DFT results

| Crystal | Symmetry | Case | Functional | Theoretical bandgap [eV] |
|---|---|---|---|---|
| Pt8Ga | I4/mmm | (110) surface, 11.7 Å film | HISS | 0.0 |